Within r2SCAN, HfO₄Zr (C2/m, #12) is found to have a minimum Zr–neighbor distance d_min of 2.063 Å.
N₂OZr₂ (C2/m, #12) was studied in PBEsol, where its minimum Zr–neighbor distance d_min equals 2.063 Å.